Simulation summary

PbZrSi2O8 (space group Pmma), (100) surface, against: GaN | band alignment (HSE06, as a correction to r2SCAN+rVV10) | barrier for electrons from GaN by HSE06: -2.91 eV | barrier for holes from GaN by HSE06: 2.64 eV | limiting barrier from GaN by HSE06: -2.91 eV